formula & system & functional & remark & result \\
\hline
melt-quenched amorphous InGaZnO$_4$ (quench rate 3 K/ps) & O atom (neighbours Ga at 1.84 Å (which has 4 O), Ga at 1.86 Å (4 O), In at 2.19 Å (5 O)), sample 2, generated by quenching, no defect introduced, smeared by 1 eV, energy axis anchored to the peak position measured for ZnO & r2SCAN with a full core hole & not checked against measurements; a learned potential made the glass & oxygen K-edge photoabsorption cross section at peak 1 of 3 1.15 Mb; peak absorption cross section at the oxygen K edge (2nd peak out of 3) 0.38 Mb; oxygen K-edge X-ray absorption cross section at peak 3 of 3 0.42 Mb \\
hydroxylated low-cristobalite SiO$_2$(101) with 4.9 non-geminal silanols per nm² & etch step (*O)3SiF + F2(g) → (*O)2SiF2 + *OF (F2 breaking the Si-O back bond), 1.63 nm² surface cell & RPBE//r2SCAN+rVV10 & not checked against measurements & binding energy of the reactant on the surface before reaction (negative if bound) 0.01 eV; ΔE$_{rxn}$ (separated reactants → product) -0.69 eV \\